Computed values

ReWSe3Te (P3m1) / rVV10 / bulk modulus B: 45 GPa
RbAuH<sub>3</sub> (I4/mmm, No. 139) / PBEsol / bulk modulus B: 18 GPa
Sr<sub>3</sub>CaCl<sub>8</sub> (Pm-3m, No. 221) / PET-OMat-S (machine-learned potential) / bulk modulus B: 36 GPa
Si<sub>3</sub>GeSn<sub>2</sub> (I-4m2, No. 119) / PET-OMAD-S (machine-learned potential) / bulk modulus B: 63 GPa
VAsO<sub>5</sub> (P4/nmm, No. 129) / PET-OMat-S+D3(BJ) (machine-learned potential) / bulk modulus B: 60 GPa
Ti<sub>4</sub>AlSiN<sub>2</sub> (P-6m2, No. 187) / PBEsol / bulk modulus B: 178 GPa
ScIn<sub>2</sub>N<sub>3</sub> (Immm, No. 71) / PET-OMat-S (machine-learned potential) / bulk modulus B: 168 GPa
RuCuGa<sub>2</sub> (Fm-3m, No. 225) / PBEsol / bulk modulus B: 176 GPa
ZnPd<sub>5</sub>As (P4/mmm, No. 123) / HSE06 / bulk modulus B: 159 GPa
HfO<sub>2</sub> (C2/m, No. 12) / r2SCAN (remark: doubtful: two programs disagree under PBEsol) / bulk modulus B: 191 GPa [experiment: HfO2 (PbCl2 type, Pnma): bulk modulus 340 GPa]
K2Al2Po3Te (Fmm2) / PBEsol / bulk modulus B: 20 GPa
NaBeAs (P4/nmm, No. 129) / PET-OMat-S (machine-learned potential) / bulk modulus B: 44 GPa
half-Heusler TiIrAs / PBEsol / bulk modulus B: 186 GPa
MgZn<sub>2</sub>Al<sub>3</sub> (Cmmm, No. 65) / PET-OMat-S (machine-learned potential) / bulk modulus B: 60 GPa
GaSc2AlN4 (Pmmm) / PBEsol / bulk modulus B: 218 GPa
PdPt<sub>5</sub>Cu<sub>2</sub> (I4/mmm, No. 139) / PBEsol / bulk modulus B: 250 GPa
Hg<sub>3</sub>Al<sub>3</sub>S<sub>3</sub>IBr<sub>2</sub> (P31m, No. 157) / PBEsol / bulk modulus B: 16 GPa
MgY<sub>2</sub>Rh (P4/mmm, No. 123) / PBEsol / bulk modulus B: 57 GPa
AgAl2Te3I (Cm) / MACE-MPA-0 (machine-learned potential) / bulk modulus B: 23 GPa
Al<sub>2</sub>In<sub>3</sub>N<sub>5</sub> (Imm2, No. 44) / PET-OMAD-S (machine-learned potential) / bulk modulus B: 155 GPa
VCo<sub>3</sub>Si<sub>4</sub> (R3, No. 146) / PET-OMat-S (machine-learned potential) / bulk modulus B: 186 GPa
PdAuIn<sub>2</sub> (P4/mmm, No. 123) / PBEsol / bulk modulus B: 114 GPa
TaNbMn<sub>2</sub> (P4/mmm, No. 123) / BEEF-vdW / bulk modulus B: 230 GPa
MgZn4Te5 (I-4m2) / PBEsol / bulk modulus B: 47 GPa
In<sub>3</sub>BN<sub>4</sub> (P-43m, No. 215) / rev-vdW-DF2 / bulk modulus B: 159 GPa
Sr<sub>4</sub>CaS<sub>5</sub> (I4/mmm, No. 139) / HSE06 / bulk modulus B: 53 GPa
LaAgZn2 (F-43m) / HSE06 / bulk modulus B: 62 GPa
Ta<sub>3</sub>NbMo<sub>2</sub> (P4/mmm, No. 123) / SevenNet-0 (machine-learned potential) / bulk modulus B: 230 GPa
Mg<sub>2</sub>ScSn (P4/mmm, No. 123) / PBEsol / bulk modulus B: 60 GPa
SnGe<sub>3</sub>S<sub>8</sub> (C2, No. 5) / LDA (remark: doubtful: it relaxed to a cell whose proportions differ from the given one's by over 8%) / bulk modulus B: 26 GPa
Ta<sub>3</sub>Mn (P4/mmm, No. 123) / PBEsol / bulk modulus B: 223 GPa
Sc<sub>3</sub>Y<sub>2</sub>GaN<sub>6</sub> (P3m1, No. 156) / PET-MAD-S 1.6 (machine-learned potential) / bulk modulus B: 140 GPa